With r²SCAN, we obtain for K2CdGeCl6 in R3 an enthalpy of formation of -1.57 eV/atom. With PET-OMat-S (machine-learned potential), we obtain for CrPdFe2Ni2 in Imm2 (remark: not the ground state) an enthalpy of formation of 0.05 eV/atom. With r²SCAN, we obtain for Al4BAs3Sb2 in R3m an enthalpy of formation of -0.16 eV/atom. With GGA-PBEsol, we obtain for Sn3Si11 in I-4m2 an enthalpy of formation of 0.10 eV/atom. Calculations on Ni2P in Fm-3m with GGA-PBEsol yield an enthalpy of formation of -0.57 eV/atom. In the lab, Ni2P (P-62m) shows a formation enthalpy of -44 kcal/mol (298 K). Calculations on In2Ga3N3Sb2 in R3m with HSE yield an enthalpy of formation of -0.02 eV/atom. With GGA-PBEsol, we obtain for AuCuAl in Ama2 an enthalpy of formation of -0.32 eV/atom. With r²SCAN, we obtain for Sn4SiGe3 in R3m an enthalpy of formation of 0.11 eV/atom. Calculations on RbNaZn2As2 in P-3m1 with GGA-PBEsol yield an enthalpy of formation of -0.40 eV/atom. With LDA, we obtain for Ag2Cu4AsPS8 in Pm (remark: doubtful: it includes the strain energy of another functional's geometry) an enthalpy of formation of -0.27 eV/atom. With GGA-PBEsol, we obtain for MoAgZn2 in P4/mmm an enthalpy of formation of 0.03 eV/atom. Calculations on MgCd2STe2 in C2 with GGA-PBEsol yield an enthalpy of formation of -0.51 eV/atom. Calculations on Mg3TaN3 in Cmcm with r²SCAN yield an enthalpy of formation of -0.97 eV/atom. Calculations on Zr2SnPtSe4Te4 in Cm with r²SCAN+D3(BJ) yield an enthalpy of formation of -0.78 eV/atom. Calculations on CdCu6In in P-6m2 with r²SCAN yield an enthalpy of formation of 0.02 eV/atom. With HSE, we obtain for Si3Te4 in R-3m (remark: doubtful: it includes the strain energy of another functional's geometry) an enthalpy of formation of 0.12 eV/atom.